Simulation summary

WSe₂, W PKA, 2H phase, Se coordination 6, 150 atoms, 0 K, r2SCAN+rVV10 a and c, Miller-Bravais recoil direction [-1 0.5 0.5 0.29], 24° from the nearest bond, impact parameter 1.0 Å relative to the Se atom 2.3 Å ahead, one trajectory, recoil energy 35.7 eV
functional: r2SCAN molecular dynamics
excess potential energy over the defect-free crystal at t = 8.6 fs: 3.38 eV
excess potential energy over the defect-free crystal at t = 12.52 fs: 7.08 eV
excess potential energy over the defect-free crystal at t = 19.11 fs: 11.68 eV
excess potential energy over the defect-free crystal at t = 28.5 fs: 8.82 eV
excess potential energy over the defect-free crystal at t = 41.65 fs: 11.00 eV
excess potential energy over the defect-free crystal at t = 63.11 fs: 17.35 eV

amorphous indium zinc oxide with an atomic In:Zn ratio of 2:1, O atom (bonded to 4 In; 2.85 Å from the defect) at an O vacancy holding two H (charge 0; as two H on metals; the missing O was bonded to 3 In and 1 Zn; nearest metals In at 2.0 Å, In at 2.1 Å, In at 2.4 Å, Zn at 2.7 Å and In at 3.3 Å)
functional: r2SCAN
remark: not checked against measurements; a learned potential made the glass; with the core hole its sign may differ
O 1s binding energy shift in the initial-state approximation, relative to the O mean in the pristine film: -0.12 eV
ΔE_B(O 1s, initial state) with respect to the same site in the defect-free cell: 0.09 eV